tetragonal AgCuTl2Se4 [I-42m, No. 121] | LDA | DOS within ~0.4 eV of EF 0.204 states/eV per atom | maximum phonon frequency at Γ (simulation cell) 209.5 1/cm
trigonal Ta2Nb4C3N3 [P3m1, No. 156] | GGA-PBEsol | DOS within ~0.4 eV of EF 0.385 states/eV per atom | isotropic shear modulus μ (Hill approximation) 170.4 GPa | polycrystalline Young's modulus (Hill) 436.5 GPa | second-order elastic constant C11 598.5 GPa | second-order elastic constant C12 201.0 GPa | second-order elastic constant C13 185.0 GPa
W2Nb4C5Si [P3m1] | optB88-vdW | DOS within ~0.4 eV of EF 0.546 states/eV per atom
trigonal Ti2C [P-3m1, No. 164] | r²SCAN | DOS within ~0.4 eV of EF 0.782 states/eV per atom
cubic CoNi3Si8 [Pm-3m, No. 221] | r²SCAN | DOS within ~0.4 eV of EF 0.140 states/eV per atom
tetragonal CoPdSi [P4/nmm, No. 129] | r²SCAN+rVV10 | DOS within ~0.4 eV of EF 0.792 states/eV per atom
Heusler TiRu2Al | r²SCAN | DOS within ~0.4 eV of EF 0.792 states/eV per atom | maximum phonon frequency at Γ (simulation cell) 330.2 1/cm
monoclinic ReMo2S4SeTe [Cm, No. 8] | SCAN | DOS within ~0.4 eV of EF 0.518 states/eV per atom
AlB2-type YB2 | WC | DOS within ~0.4 eV of EF 0.348 states/eV per atom
tetragonal RhCd2 [P4/mmm, No. 123] | WC | DOS within ~0.4 eV of EF 0.376 states/eV per atom
tetragonal NbW3 [P4/mmm, No. 123] | HSE06 | DOS within ~0.4 eV of EF 0.305 states/eV per atom
hexagonal SnPtMo2S8 [P-6m2, No. 187] | rVV10 | DOS within ~0.4 eV of EF 0.306 states/eV per atom
tetragonal V2Fe3Al [P4/mmm, No. 123] | AM05 | DOS within ~0.4 eV of EF 0.923 states/eV per atom | spin polarization near the Fermi level 29.00 % | highest spin magnetic moment among all atomic sites 0.831 Bohr magnetons
tetragonal Sr4IrAu [P4/mmm, No. 123] | GGA-PBEsol | DOS within ~0.4 eV of EF 0.365 states/eV per atom
BaTi2As2O [P4/mmm] | WC | DOS within ~0.4 eV of EF 0.587 states/eV per atom
PtPb [P63/mmc] | MS-B86bl | DOS within ~0.4 eV of EF 0.458 states/eV per atom
orthorhombic Ba4Ag3AuAs2P2 [Imm2, No. 44] | GGA-PBEsol (remark: doubtful: it relaxed to a cell whose proportions differ from the given one's by over 8%) | DOS within ~0.4 eV of EF 0.152 states/eV per atom | formation energy referenced to the P-6m2 phases of Ba2Ag2AsP and Ba2Au2AsP 2.182 meV atom⁻¹
tetragonal NbMo3 [P4/mmm, No. 123] | LAK | DOS within ~0.4 eV of EF 0.487 states/eV per atom
PtSSe [P3m1], at 4 GPa | r²SCAN+rVV10 | DOS within ~0.4 eV of EF 0.218 states/eV per atom
tetragonal Sr3MgAg2 [P4/mmm, No. 123] | r²SCAN | DOS within ~0.4 eV of EF 0.763 states/eV per atom | maximum phonon frequency at Γ (simulation cell) 167.1 1/cm
hexagonal BaRh6Si4 [P-6m2, No. 187] | vdW-DF-cx | DOS within ~0.4 eV of EF 0.371 states/eV per atom
monoclinic La6As2SbBi3 [C2/m, No. 12] | GGA-PBEsol | DOS within ~0.4 eV of EF 0.239 states/eV per atom | isotropic shear modulus μ (Hill approximation) 31.95 GPa | polycrystalline Young's modulus (Hill) 81.17 GPa | νH 0.270 | polycrystalline longitudinal sound velocity 3.714 km s⁻¹ | polycrystalline shear wave velocity 2.084 km s⁻¹
Y6Zn4GaSn [C2/m] | vdW-DF-cx | DOS within ~0.4 eV of EF 0.701 states/eV per atom
TaVPd10 [C2/m], on the lattice of HfTaPd10 | r²SCAN | DOS within ~0.4 eV of EF 0.715 states/eV per atom | spin polarization near the Fermi level 24.87 % | highest spin magnetic moment among all atomic sites 1.833 Bohr magnetons